First-principles data

Ca2SSe (space group P4/mmm)
functional: PET-MAD-S 1.6+D3(BJ) (machine-learned potential)
isotropic average of the lattice thermal conductivity tensor at 300 K: 14.26 W/(m K)
κ_lat ⊥ c at 300 K: 15.08 W/(m K)
κ_L along the c axis at 300 K: 12.62 W/(m K)
average lattice thermal conductivity of the isotopically pure crystal at 300 K: 15.01 W/(m K)

wurtzite cadmium oxide (space group No. 186)
functional: r2SCAN meta-GGA
remark: doubtful
isotropic average of the lattice thermal conductivity tensor at 300 K: 14.89 W/(m K)
κ_lat ⊥ c at 300 K: 12.38 W/(m K)
average lattice thermal conductivity of the isotopically pure crystal at 300 K: 15.40 W/(m K)

MgCd₂S₃ (space group No. 156)
functional: PET-OMAD-S (machine-learned potential)
isotropic average of the lattice thermal conductivity tensor at 300 K: 9.277 W/(m K)
κ_lat ⊥ c at 300 K: 10.60 W/(m K)
κ_L along the c axis at 300 K: 6.631 W/(m K)
average lattice thermal conductivity of the isotopically pure crystal at 300 K: 9.557 W/(m K)

Cd8S3Se5 (space group R3m)
functional: PET-OMat-S+D3(BJ) (machine-learned potential)
isotropic average of the lattice thermal conductivity tensor at 300 K: 4.894 W/(m K)
κ_lat ⊥ c at 300 K: 5.060 W/(m K)
κ_L along the c axis at 300 K: 4.563 W/(m K)
average lattice thermal conductivity of the isotopically pure crystal at 300 K: 5.004 W/(m K)